When the band of the N-C stretch of CH2 bonded to C and N (mixed with the N-C stretch of CH3 bonded to N; one mode per cell) at the reacting site before the step O-Hf(NEtMe)(OH)2* + H2O → O-Hf(OH)3* + HNEtMe (earlier: Hf(NEtMe)4 binds at O-H and loses NEtMe as HNEtMe, then H2O replaces the grafted group's NEtMe with OH, releasing HNEtMe (twice)) on SiO$_2$(101) (α-cristobalite, 4.9 single silanols/nm²) (1.6 nm² supercell) is calculated with DFT (PBEsol) (remark: not checked against measurements), the IR intensity per cell with the field normal to the surface is 7.5 km/mol.